Formula	Symmetry	Case	Functional	Remark	Result
CHC(ads) layer on HfSi(210) (Si-term., b < c < a)	-	1.07 nm² cell	RPBE//rev-vdW-DF2	not checked against measurements	ΔE_f per adsorbate at 0.9 nm^-2 vs. CH4(g) and H2(g), mean 3.58 eV; ΔE_f per adsorbate at 1.9 nm^-2 vs. CH4(g) and H2(g), mean 3.59 eV; ΔE_f per adsorbate at 2.8 nm^-2 vs. CH4(g) and H2(g), mean 3.58 eV; ΔE_f per adsorbate at 3.7 nm^-2 vs. CH4(g) and H2(g), mean 3.61 eV; ΔE_f per adsorbate at 4.7 nm^-2 vs. CH4(g) and H2(g), mean 3.79 eV; ΔE_f per adsorbate at 5.6 nm^-2 vs. CH4(g) and H2(g), mean 3.86 eV
a free-standing (-111) film of 5 cation layers cut from monoclinic (P21/c) ZrO2	-	with 1 × (O replaced by 2 F) on each face per 44 Å² cell	r²SCAN on r²SCAN+rVV10 geometries	not checked against measurements	surface energy per unit area (mean of both faces, relative to the crystal and free HF and H2O at 0 K) 0.3 J m⁻²; E_form referenced to monoclinic P21/c bulk and free molecular HF and H2O at 0 K 73.4 meV per cation; total-energy change per oxygen atom of the bare film replaced by 2 F, with uptake of HF and release of H2O (exothermic if negative) -2.424 eV; absolute electrostatic potential energy difference between the vacuum regions on either side of the slab 0.00 eV
aqueous complexation reaction [In(H2O)6]³⁺ + C3H3N2⁻ = [In(C3H4N2)(OH)(H2O)4]²⁺ + H2O	-	ligand, in any protonation state: pyrazole	ωB97M-V/SMD//B3LYP-D4 with no outer waters	this method missed its lab check; the method's mean absolute error on like measurements is 8.1 log units	log₁₀ K_bind (25 °C) 24.0; standard reaction Gibbs energy at 25 °C -136.7 kJ mol⁻¹
monoclinic HfO2	P21/c	Si on Hf's site next to interstitial H, in its lowest form at each charge	DD-r²SCAN	not checked against measurements	defect relaxation volume in charge state -1 at E_F = E_VBM 10.5 Å3; relaxation volume (charge state -1, electron reservoir at the CBM) 9.2 Å3; biaxial strain coefficient of the formation energy ((001) plane, tensile strain positive) in charge state -1, Fermi energy at the valence-band maximum -99 meV/%; formation energy strain slope, uniaxial tension ∥ [100], q = -1, E_F − E_VBM = 0 -119 meV/%
diamond cubic Si	Fd-3m	vacancy of Si, charge -1, spin 1/2, about C2v symmetry, nucleus: Si with 4 Si at 2.35 to 2.36 Å, 3.99 Å from the atom with the most spin, mean of 4 alike	HSE06	not the lowest state that a search found; the ground state is unsure	Voronoi spin population of the atom 0.016 electrons; local s-channel spin population (PAW-sphere projection) 0.001 electrons; PAW-sphere p spin population of the atom 0.006 electrons
the gas-phase dissociative electron attachment e⁻ + HiPr-fmd → CH3CHNHCHNCH(CH3)2⁻ + CH3	-	parent molecule: N,N'-diisopropylformamidine	ωB97M-V//ωB97X-D3(BJ)	not checked against measurements	0 K thermochemical limit for the reaction 3.25 eV
Al2O3	R-3c	corundum-type structure, in tension along [10-1-1], other stresses relaxed	r²SCAN	-	Al-O bond length (most elongated bond of this type) under a tensile strain of 0% 1.967 angstrom; Al-O bond length (most elongated bond of this type) under a tensile strain of 1% 1.987 angstrom; Al-O bond length (most elongated bond of this type) under a tensile strain of 2.5% 2.020 angstrom; Al-O bond length (most elongated bond of this type) under a tensile strain of 5% 2.085 angstrom; Al-O bond length (most elongated bond of this type) under a tensile strain of 7.5% 2.166 angstrom; Al-O bond length (most elongated bond of this type) under a tensile strain of 8.8% 2.218 angstrom
one N atom replacing one O atom in amorphous In-Zn oxide (In:Zn atomic ratio 1:3)	-	at an O site originally bonded to Zn at 1.95 Å, Zn at 2.00 Å, Zn at 2.03 Å, In at 2.05 Å	DD-PBE0	a learned potential made the glass; not checked against measurements, and a related check on crystals missed; one site in one model	V_O filling energy per ½N2 (charge 0 vacant, -1 occupied, ε_F at the CBM, negative if energy is released) 0.47 eV; V_O filling energy per ½N2 (charge +2 vacant, -1 occupied, ε_F at the CBM, negative if energy is released) -0.59 eV